Calculated properties

tungsten carbide (WC) (space group P-6m2), bound He–vacancy pair, with the vacancy on the C site,, He with 4 W and 1 C neighbors by PBEsol on rescaled r2SCAN geometries (remark: not checked against measurements) => binding energy of interstitial He to the vacancy (positive if they attract, without zero-point energy) 1.62 eV, binding energy of interstitial He to the vacancy (positive if they attract, with zero-point energy from r2SCAN) 1.66 eV
hafnium nitride (HfN) (space group Fm-3m), bound He–vacancy pair, with the vacancy on the Hf site,, He coordinated by 6 N by r2SCAN (remark: not checked against measurements) => binding energy of interstitial He to the vacancy (positive if they attract, without zero-point energy) 3.61 eV, binding energy of interstitial He to the vacancy (positive if they attract, with zero-point energy) 3.66 eV
titanium nitride (Ti2N) (space group P42/mnm), bound He–vacancy pair, with the vacancy on the N site,, He coordinated by 4 Ti by RPBE on rescaled r2SCAN geometries (remark: not checked against measurements) => binding energy of interstitial He to the vacancy (positive if they attract, without zero-point energy) 0.35 eV, binding energy of interstitial He to the vacancy (positive if they attract, with zero-point energy from r2SCAN) 0.33 eV
IrSi (space group Pnma), He trapped at a vacancy of Si, He next to 6 Ir and 2 Si by r2SCAN (remark: not checked against measurements) => binding energy of interstitial He to the vacancy (positive if they attract, without zero-point energy) 1.96 eV, binding energy of interstitial He to the vacancy (positive if they attract, with zero-point energy) 2.03 eV